Simulation summary

hybrid DFT (HSE06) run on alpha-Al2O3 (R-3c), F on O's site next to N on O's site, charge +1, spin 1/2, about C1 symmetry, nucleus: O with 4 Al at 1.85 to 2.02 Å, 2.64 Å from the atom with the most spin finished: l = 1 component of the spin population in the atom's PAW sphere = 0.032 electrons
hybrid DFT (HSE06) run on monoclinic ZrO2 (P21/c), Mn incorporated on the Zr sublattice, charge +2, spin 1/2, about C1 symmetry, nucleus: O with 1 Mn at 1.87 Å and 2 Zr at 2.10 Å, 1.87 Å from the atom with the most spin (remark: the ground state is unsure; may be spin-contaminated) finished: l = 1 component of the spin population in the atom's PAW sphere = -0.039 electrons